Within PBE, trigonal MoTa2 [P-3m1] (lattice parameters set to W2Mo values) is found to have a density of electronic states g(E) within roughly 0.2 eV on either side of the Fermi level of 0.853 states/eV per atom and a mean magnitude of the group velocity on the Fermi surface of 4.873 10⁵ m/s.
Within PBEsol, rhombohedral Zn7S4Se3 [R3m] (under biaxial strain of +2.4% in the (0001) plane) is found to have a strain perpendicular to the (0001) plane of -1.485 %.
AgCu4Al5 [C2/m] was studied in PBE, where its density of electronic states g(E) within roughly 0.2 eV on either side of the Fermi level equals 0.222 states/eV per atom.
Within PBE, an atomically thin sheet of BiSbSeTe2 is found to have a directionally averaged hole effective mass (harmonic mean) of 0.324 m₀.
tetragonal PtCoSi2 [P4/mmm] was studied in r2SCAN (remark: doubtful: it includes the strain energy of another functional's geometry), where its E_form equals -0.16 eV/atom.
rhombohedral GaAuNI [R3m] was studied in PBEsol, where its E_form equals 0.18 eV/atom.
Within r2SCAN+D3(BJ), rhombohedral dibarium nitride (Ba2N) [R-3m] is found to have a unit-cell parameter c of 22.67 Å, a density ρ of 4.611 g/cm^3 and a mean nearest-neighbour (NN) spacing of 2.741 Å. Measurements on Ba2N (R-3m) find a = 4.029, c = 22.425 Å (293 K).
cubic PdPtSi [F-43m] was studied in LDA, where its volume equals 14.8 Å³ per atom.